First-principles data

| compound | symmetry | method | result |
|---|---|---|---|
| monoclinic ordered Al0.5Ga1.5S2Te | Cm | WC | formation enthalpy -0.64 eV atom⁻¹ |
| Zn4SnS5 | I4/mmm | LDA | N(E) within ~0.2 eV of E_F 0.163 states/eV per atom |